LDA predicts that a substitutional C impurity at the N site (C_N) in cubic ZrN (25% C doping) has a density of states within about 0.4 eV of the Fermi level of 0.283 states/eV per atom.
r2SCAN predicts that neutral N in an interstitial position (Nᵢ) in MgCu2-type BaPd₂ (cell size N_atoms = 24) (remark: doubtful) has a density of states within about 0.4 eV of the Fermi level of 0.269 states/eV per atom.
PBE predicts that HfNbCN [R3m, no. 160] has a density of states within about 0.4 eV of the Fermi level of 0.324 states/eV per atom.
PBE gives Hf₄TiN₅ [R3̄m, no. 166] a density of states within about 0.4 eV of the Fermi level of 0.339 states/eV per atom.
PBE predicts that a substitutional Bi impurity at the Si site (Bi_Si) (next to 5 Si, 1 Ta and 4 W) in TaW₃Si₈ [Fmmm, no. 69] (1 of 16 replaced) has a density of states within about 0.4 eV of the Fermi level of 0.233 states/eV per atom.
PBE gives a nanosheet of WMoTe₄ a density of states within about 0.4 eV of the Fermi level of 0.257 states/eV per atom.
PBE predicts that a substitutional As impurity at the Si site (As_Si) in cubic V₃Si (25% As doping) (remark: doubtful) has a density of states within about 0.4 eV of the Fermi level of 1.057 states/eV per atom.
LDA gives Ti2CN [R-3m] a density of states within about 0.4 eV of the Fermi level of 0.322 states/eV per atom.
BLYP predicts that CoNi4AlSi4 [Cmmm] has a density of states within about 0.4 eV of the Fermi level of 0.367 states/eV per atom.
PBE gives Hf2Mo2C3 [R3m] a density of states within about 0.4 eV of the Fermi level of 0.449 states/eV per atom.
PBEsol gives a substitutional Cu impurity at the Pd site (Cu_Pd) (site 2 of 2) in Co₄Pd₃ [C2/m, no. 12] (6.67% Cu doping) (remark: doubtful: the average over energy may be far from the value at the Fermi level itself, and can even change the other way) a density of states within about 0.4 eV of the Fermi level of 0.996 states/eV per atom and a spin polarisation near the Fermi level of -62.01 %.
PBEsol predicts that a substitutional Al impurity at the Ni site (Al_Ni) in Fe₂CoNi₂ [I4/mmm, no. 139] (1 of 10 replaced) has a density of states within about 0.4 eV of the Fermi level of 1.107 states/eV per atom, a spin polarisation near the Fermi level of -22.56 %, a net spin moment of the cell of 35.64 μB and a largest spin moment on one atom of 2.435 μB.
PBE gives MgRh6P4 [P-6m2] a density of states within about 0.4 eV of the Fermi level of 0.441 states/eV per atom.
GFN1-xTB (tight binding) gives a neutral Ti-site vacancy (V_Ti) in NbTiS₄ [P6̄m2, no. 187] (cell size N_atoms = 24) (remark: doubtful: it relaxed to a cell whose proportions differ from the given one's by over 8%) a density of states within about 0.4 eV of the Fermi level of 0.882 states/eV per atom.
PBE predicts that TaNb₂C₃ [P3̄m1, no. 164] has a density of states within about 0.4 eV of the Fermi level of 0.347 states/eV per atom.
PBE predicts that a substitutional B impurity at the N site (B_N) (next to 4 Nb and 2 Ta) in TaNb₃N₄ [Fmm2, no. 42] (12.5% B doping) has a density of states within about 0.4 eV of the Fermi level of 0.349 states/eV per atom.
PBEsol predicts that a substitutional Pt impurity at the Ru site (Pt_Ru) (next to 6 Co and 6 Ru) in Ru₂Ir₅Co₅ [P3m1, no. 156] (25% Pt doping) has a density of states within about 0.4 eV of the Fermi level of 1.152 states/eV per atom, a spin polarisation near the Fermi level of -6.23 %, a net spin moment of the cell of 15.74 μB and a largest spin moment on one atom of 1.849 μB.
PBEsol predicts that Si₂GeSn [P3m1, no. 156] has a density of states within about 0.4 eV of the Fermi level of 0.137 states/eV per atom.
r²SCAN+rVV10 predicts that a neutral P vacancy (site 2 of 6) in TaNbP2 [Cm] (36-atom cell) has a density of states within about 0.4 eV of the Fermi level of 0.281 states/eV per atom.
GFN1-xTB (tight binding) predicts that SnSi₃Ge₂C₂ [Cm, no. 8] has a density of states within about 0.4 eV of the Fermi level of 0.131 states/eV per atom.
r2SCAN predicts that Ag [R-3m] has a density of states within about 0.4 eV of the Fermi level of 0.262 states/eV per atom.
PBE predicts that a Cu substitutional (Cu_Pt) in Pt [Fm3̄m, no. 225] (1 of 27 replaced) has a density of states within about 0.4 eV of the Fermi level of 1.461 states/eV per atom.
PBE gives a substitutional La impurity at the Sr site (La_Sr) in a sheet of Sr₂CuO₂I₂ (25% La doping) a density of states within about 0.4 eV of the Fermi level of 0.093 states/eV per atom.
PBEsol predicts that Mn substituting for Ti (site 1 of 3) in Ti3NbCN3 [R3m] (1 in 12) has a density of states within about 0.4 eV of the Fermi level of 0.427 states/eV per atom and a spin polarisation near the Fermi level of 10.40 %.
PBE+D3(BJ) predicts that Ta2ZnS4 [P-3m1] (remark: doubtful) has a density of states within about 0.4 eV of the Fermi level of 0.176 states/eV per atom.
rSCAN predicts that Hf₂ZrCN₂ [P3̄m1, no. 164] has a density of states within about 0.4 eV of the Fermi level of 0.272 states/eV per atom.
PBEsol gives a neutral Ge-site vacancy (V_Ge) (next to 4 Sn) in SnGeSi [P3m1, no. 156] (cell size N_atoms = 24) a density of states within about 0.4 eV of the Fermi level of 0.323 states/eV per atom.
LDA gives a neutral S vacancy (next to 3 Mo) in TiMoS4 [P-6m2] (24-atom cell) a density of states within about 0.4 eV of the Fermi level of 0.327 states/eV per atom.
PBEsol predicts that neutral As on the Al site (As_Al) in rock-salt AlAs [Fm3̄m, no. 225] (cell size N_atoms = 54) (remark: doubtful) has a density of states within about 0.4 eV of the Fermi level of 0.338 states/eV per atom.
r2SCAN predicts that AlB2-type YB₂ has a density of states within about 0.4 eV of the Fermi level of 0.288 states/eV per atom, a shear modulus (Hill average) of 157.2 GPa, a Young's modulus (Hill average) of 358.9 GPa, an elastic constant C11 of 367.5 GPa, an elastic constant C12 of 52.16 GPa and an elastic constant C13 of 76.43 GPa.
AM05 gives WTiO₄ [P4̄2₁m, no. 113] a density of states within about 0.4 eV of the Fermi level of 0.500 states/eV per atom.
LDA gives SnMoS₄ [Pmmn, no. 59] a density of states within about 0.4 eV of the Fermi level of 0.387 states/eV per atom.